compound & system & theory & remark & q_Bader(attacked Ga) [e] & net atomic charge of the leaving O from Bader analysis [e] & Bader charge on the N atom of the molecule [e] & Bader charge on the transferred H atom [e] \\
\hline
non-crystalline InGaZnO4 & reaction Ga-O + NH3 → Ga-NH2 + H-O of one molecule with one Ga-O bond, at one 2 Å bond picked for a low transition state, with the attacked Ga bonded to 5 O, and the leaving O to 2 Ga and 2 In at angles of 93°, 100° and 121° to the bond, in the product & r²SCAN+rVV10 & a learned potential made the glass; other bonds change too; the attacked bond doesn't fully break & 1.95 & -1.30 & -1.39 & 0.62 \\